Simulation summary

With r²SCAN + T-matrix and Boltzmann transport, we obtain for a phosphorus-for-gallium substitution (P_{Ga}) in indium gallium zinc oxide in R3m (ordered model, charge +2, no free-carrier scattering, 1e20 defects/cm³) (remark: this method missed its lab check on dopants that give free carriers; the defect's scattering is probably a little low; the real, disordered material conducts heat much less well) a mode-averaged phonon-defect scattering rate at ν = 0.5 THz of 0.019 ns⁻¹, a mode-averaged phonon-defect scattering rate at ν = 1 THz of 0.23 ns⁻¹, a mode-averaged phonon-defect scattering rate at ν = 1.5 THz of 1.0 ns⁻¹, a mode-averaged phonon-defect scattering rate at ν = 2 THz of 3.6 ns⁻¹, a mode-averaged phonon-defect scattering rate at ν = 3 THz of 41 ns⁻¹ and a mode-averaged phonon-defect scattering rate at ν = 4 THz of 47 ns⁻¹.
Calculations on the reaction [C4H7O2]* + Hf(NMe2)4 → NMe2* + [C4H7O2]Hf(NMe2)3* (Hf(NMe2)4 = tetrakis(dimethylamido)hafnium) at a full inhibitor layer of butanoic acid (bound by nPrCOOH → C4H7O2* + ½ H2; 6.3 per nm²) on bare ruthenium(0001) (1.57 nm² cell, gas at 10 Pa) with transition-state theory on optB88-vdW//r²SCAN+rVV10 (remark: not checked against measurements; a surface atom is drawn up, over an unknown barrier; from a constrained structure, not a true saddle; its electronic state is in doubt; with estimated vibrations) yield a log10[k(250 °C)/s⁻¹] for the adsorbed precursor state reacting of -75.6.
With r²SCAN+rVV10, we obtain for the reaction O-Sn(NMe2)3* → O-SnH(NMe2)2* + MeN=CH2 (β-hydride elimination; following O-H* + Sn(NMe2)4 → O-Sn(NMe2)3* + HNMe2; the grafted Sn is bonded to one O of the surface) on hydroxylated (101) surface of α-cristobalite SiO₂, 4.9 OH nm⁻², all single silanols (1.63 nm² cell) (remark: other bonds change too) a change in zero-point energy on reaction to the separated products of -0.20 eV.
Calculations on the reaction SiH3Me → SiH2Me* + H* (SiH3Me = methylsilane) on Cl/Si₀.₅Ge₀.₅(100)-(2×1) (two Cl per dimer, one on each atom) (1.22 nm² cell, gas at 10 Pa) with transition-state theory on r²SCAN+rVV10 (remark: this method missed its lab check on sticking probabilities; one random arrangement of the alloy; with estimated vibrations) yield a log10 A (s⁻¹), reaction from the adsorbed state, 250 °C of 11.0 and a log10[k(250 °C)/s⁻¹] for the adsorbed precursor state reacting of -6.3.
Calculations on a surface Ir atom (bonded to 5 O; 1.3 Å below the surface's top heavy atom; one of 6 alike) of clean IrO₂(110) with r²SCAN ΔSCF on r²SCAN+rVV10 geometries (remark: its lab check passed, but had no case like this; the thin slab distorts) yield an Ir 4f7/2 chemical shift referenced to the substrate's own Ir 4f7/2 line of -0.54 eV, an initial-state contribution to the Ir 4f7/2 core-level shift relative to the substrate peak of -0.52 eV and a final-state contribution to the Ir 4f7/2 core-level shift relative to the substrate peak of -0.02 eV.
Calculations on gaseous GaMe2(OtBu)⁻ (doublet, anion of: (tert-butoxo)dimethylgallium) with ωB97X-D3(BJ) (remark: the ion is at best metastable) yield a Hirshfeld spin on the OC(CH3)3 fragment of 0.13.
With r²SCAN + a Boltzmann size-effect model, we obtain for Pt₅AgSi in P4/mmm ((100) top surface, current in that plane and perpendicular to [010], single crystal with fully diffuse surfaces) (remark: not checked against measurements; its bulk resistivity comes from a calculation that missed its lab check) a film resistivity ρ at t = 5 nm, T = 295 K of 22.4 micro-ohm cm, a film resistivity ρ at t = 10 nm, T = 295 K of 18.9 micro-ohm cm and a film resistivity ρ at t = 20 nm, T = 295 K of 17.0 micro-ohm cm.
With PBE0-D3(BJ)//ωB97X-D3(BJ), we obtain for the gas-phase dissociative ionization e⁻ + Zr(NMe2)2(OH) → Zr(NMe2)(OH)⁺ + NMe2 + 2 e⁻ (remark: not checked against measurements) a reaction threshold energy from thermochemistry at 0 K of 9.49 eV.
Calculations on a surface Hf atom (bonded to 6 O, and to O of the adsorbate; 3.2 Å below the adsorbate-free surface's top heavy atom) beside intact adsorbed SiMe3(OEt) on amorphous HfO₂ with a surface OH density of 6.7 nm⁻² (coverage 0.84 per nm²) with PBEsol ΔSCF on r²SCAN+rVV10 geometries (remark: its lab check passed, but had no case like this; one small patch, and a learned potential made the glass; less sure for a transition metal in a compound) yield a Hf 4f7/2 chemical shift referenced to the substrate's own Hf 4f7/2 line of 0.30 eV.
Calculations on the band of the N-H stretch of hydrogen-bonded NH bonded to two Si (the lower in wavenumber of 2 such; one mode per cell) at the reacting site after the step N-H* + SiH2I2 → N-SiH2I* + HI on β-Si3N4(0001) with 6.0 NH2 and 6.0 NH per nm² (1.5 nm² cell) with GGA-PBEsol (remark: the product may have lower forms) yield a d_avg of the bonds involved in the stretching mode of 1.050 angstrom.
Calculations on a molybdenum-for-yttrium substitution (Mo_{Y}) in YAl₃N₄ in Cm (an ordered alloy) with r²SCAN (remark: the spin is unsure) yield a N_unpaired (q = +3) of 0.0, a N_unpaired (q = +2) of 1, a N_unpaired (q = +1) of 2, a m_loc(Mo), q = +2, PAW-sphere projection of 0.80 μ_B and a m_loc(Mo), q = +1, PAW-sphere projection of 1.44 μ_B.
With rev-vdW-DF2, we obtain for the elementary step CHCCH* + * → CHC* + CH* on Mo(321) a carbon–carbon distance in the transition structure (bond being broken) of 2.02 angstrom, a ν‡ (magnitude of the imaginary frequency, fixed slab) of 322 cm-1, a net atomic Bader charges summed over the adsorbate in the transition state of -1.98 e and a ZPE correction to E_a,fwd of -0.06 eV.
With PBE0-D3(BJ)/SMD//B3LYP-D4, we obtain for the aqueous cleavage of the Si-N bond of Si(OH)2-NH in the ring Si(OH)2NH(SiH2NH) (a cluster model of silicon nitride) by F⁻ (3 further explicit waters, etchant at 1 mol/L, associative path) (remark: this method missed its lab check) a ΔG of the reactant complex vs. separated reactants (25 °C) of 17.3 kJ/mol, a relative Gibbs energy of TS1 (Si-F formation, 25 °C, separated reactants taken as zero) of 37.8 kJ/mol, a G_rel of the intermediate (adduct, 25 °C, separated reactants as reference) of 14.8 kJ/mol, a ΔG(separated reactants → TS2) for Si–N bond cleavage with 2 transfers of H at 25 °C of 12.7 kJ/mol and a G_rel of the product complex (25 °C, reference: infinitely separated reactants) of -67.0 kJ/mol.
With ωB97X-D3(BJ), we obtain for gaseous Si(allyl)F3⁻ (doublet, anion of: (allyl)trifluorosilane) (remark: the ion is at best metastable) a Hirshfeld charge of the silicon atom of 0.40 e, a Hirshfeld partial charge on the allyl moiety of -0.56 e, a Hirshfeld q_min(F) of -0.31 e, a maximum Hirshfeld partial charge among the F atoms of -0.27 e, a net Hirshfeld spin population at the Si site of 0.07 and a Hirshfeld spin population on the allyl ligand of 0.90.
Calculations on regular O atom near the a-HfO₂/a-InGa₃Zn₂O₈ interface (4.1 Å into the amorphous InGa3Zn2O8 from interface 1, total charge +1, reaction: O-H → H on another O, sought towards the channel's middle) with r²SCAN + harmonic transition-state theory (remark: one path at one site in one model; only H's modes are counted; no tunnelling; not checked against measurements) yield a KIE (k_H/k_D) of the forward reaction at 125 °C of 3.5 and a KIE (k_H/k_D) of the forward reaction at 400 °C of 2.3.
With transition-state theory on optB88-vdW//r²SCAN+rVV10, we obtain for methylsilane adsorbed on bare Ge(100), with buckled dimers (p(2×2)) (1.28 nm² cell) (remark: not checked against measurements) an Arrhenius activation energy E_a,des for desorption of the intact molecule, T = 250 °C of 0.39 eV, a log10 of the rate constant for non-dissociative desorption in s⁻¹ at 150 °C of 10.8, a log10 of the rate constant for non-dissociative desorption in s⁻¹ at 250 °C of 11.7, a log10 of the rate constant for non-dissociative desorption in s⁻¹ at 350 °C of 12.3 and a log10 of the rate constant for non-dissociative desorption in s⁻¹ at 450 °C of 12.7.